cubic VSrO₃ in Pm3̄m
functional: r2SCAN meta-GGA
least plasma energy over polarisations: 3.26 eV
ratio of the second-greatest to the greatest of the three principal plasma energies: 1
share of sunlight that a flat surface absorbs: 67 %
transmittance of daylight through a film 10 nm thick: 92 %
plasmonic quality −ε1/ε2 at 633 nm: 0.00
reflectance at 633 nm: 10 %

Ni₈Mo in I4/mmm, wavelength: 633, thickness: 10
functional: GGA-PBEsol
least plasma energy over polarisations: 3.86 eV
ratio of the second-greatest to the greatest of the three principal plasma energies: 1
reflectance at 633 nm: 72 %
plasmonic quality −ε1/ε2 at 633 nm: 0.53
lightness L*: 88
redness a*: 0.00

SnInNi₃Se₂ in R3̄m, wavelength: 633, thickness: 10
functional: GGA-PBEsol
least plasma energy over polarisations: 2.70 eV
ratio of the second-greatest to the greatest of the three principal plasma energies: 1
reflectance at 633 nm: 51 %
plasmonic quality −ε1/ε2 at 633 nm: 0.00
lightness L*: 76
redness a*: -1

NiSi2 in Fm-3m, wavelength: 555, thickness: 10
functional: GGA-PBEsol
least plasma energy over polarisations: 5.54 eV
ratio of the second-greatest to the greatest of the three principal plasma energies: 1
reflectance at 555 nm: 50 %
plasmonic quality −ε1/ε2 at 555 nm: 0.00
lightness L*: 76
redness a*: 1

Hf₅MgN₆ in C2/m
functional: r2SCAN meta-GGA
least plasma energy over polarisations: 5.06 eV
ratio of the second-greatest to the greatest of the three principal plasma energies: 0.90
share of sunlight that a flat surface absorbs: 26 %
transmittance of daylight through a film 200 nm thick: 0.00 %
plasmonic quality −ε1/ε2 at 555 nm: 2.58
reflectance at 555 nm: 80 %

CaBi3O6 in R-3
functional: r2SCAN+rVV10
least plasma energy over polarisations: 1.04 eV
ratio of the second-greatest to the greatest of the three principal plasma energies: 0.23
share of sunlight that a flat surface absorbs: 73 %
transmittance of daylight through a film 10 nm thick: 82 %
plasmonic quality −ε1/ε2 at 633 nm: 0.00
reflectance at 633 nm: 15 %

Ca3Sb2O in Cmcm
functional: r2SCAN+rVV10
least plasma energy over polarisations: 0.15 eV
ratio of the second-greatest to the greatest of the three principal plasma energies: 0.72
share of sunlight that a flat surface absorbs: 47 %
transmittance of daylight through a film 10 nm thick: 87 %
plasmonic quality −ε1/ε2 at 633 nm: 0.00
reflectance at 633 nm: 41 %

In₃Te₂Se₂ in C2/m, wavelength: 633, thickness: 10
functional: r2SCAN+rVV10
least plasma energy over polarisations: 2.53 eV
ratio of the second-greatest to the greatest of the three principal plasma energies: 0.97
reflectance at 633 nm: 33 %
plasmonic quality −ε1/ε2 at 633 nm: 0.00
lightness L*: 64
redness a*: 3

ZrS in P4/nmm
functional: r2SCAN meta-GGA
least plasma energy over polarisations: 2.69 eV
ratio of the second-greatest to the greatest of the three principal plasma energies: 1
share of sunlight that a flat surface absorbs: 39 %
transmittance of daylight through a film 10 nm thick: 39 %
plasmonic quality −ε1/ε2 at 633 nm: 0.49
reflectance at 633 nm: 61 %

MgYO in Cmce
functional: r2SCAN meta-GGA
least plasma energy over polarisations: 0.33 eV
ratio of the second-greatest to the greatest of the three principal plasma energies: 0.93
share of sunlight that a flat surface absorbs: 32 %
transmittance of daylight through a film 200 nm thick: 0.00 %
plasmonic quality −ε1/ε2 at 555 nm: 0.21
reflectance at 555 nm: 70 %

AlFeCo₂ in Fm3̄m
functional: r2SCAN meta-GGA
least plasma energy over polarisations: 5.74 eV
ratio of the second-greatest to the greatest of the three principal plasma energies: 1
share of sunlight that a flat surface absorbs: 42 %
transmittance of daylight through a film 10 nm thick: 10 %
plasmonic quality −ε1/ε2 at 532 nm: 0.484
reflectance at 532 nm: 71 %

Sc3NCl3 in R-3
functional: r2SCAN meta-GGA
least plasma energy over polarisations: 0.29 eV
ratio of the second-greatest to the greatest of the three principal plasma energies: 1
share of sunlight that a flat surface absorbs: 65 %
transmittance of daylight through a film 10 nm thick: 72 %
plasmonic quality −ε1/ε2 at 633 nm: 0.00
reflectance at 633 nm: 27 %

Be₂Co₃Lu in P6/mmm, wavelength: 633, thickness: 10
functional: GGA-PBEsol
least plasma energy over polarisations: 3.63 eV
ratio of the second-greatest to the greatest of the three principal plasma energies: 0.64
reflectance at 633 nm: 64 %
plasmonic quality −ε1/ε2 at 633 nm: 0.51
lightness L*: 82
redness a*: 0.00

PdLi₂Ge in F4̄3m, wavelength: 633, thickness: 10
functional: r2SCAN meta-GGA
least plasma energy over polarisations: 7.45 eV
ratio of the second-greatest to the greatest of the three principal plasma energies: 1
reflectance at 633 nm: 91 %
plasmonic quality −ε1/ε2 at 633 nm: 5.65
lightness L*: 93
redness a*: -6

La₂ON in R3̄m
functional: r2SCAN meta-GGA
least plasma energy over polarisations: 5.21 eV
ratio of the second-greatest to the greatest of the three principal plasma energies: 1
share of sunlight that a flat surface absorbs: 38 %
transmittance of daylight through a film 10 nm thick: 95 %
plasmonic quality −ε1/ε2 at 633 nm: 2.96
reflectance at 633 nm: 72 %

Y2In in P63/mmc, wavelength: 633, thickness: 10
functional: r2SCAN meta-GGA
least plasma energy over polarisations: 2.34 eV
ratio of the second-greatest to the greatest of the three principal plasma energies: 0.60
reflectance at 633 nm: 47 %
plasmonic quality −ε1/ε2 at 633 nm: 0.04
lightness L*: 72
redness a*: 1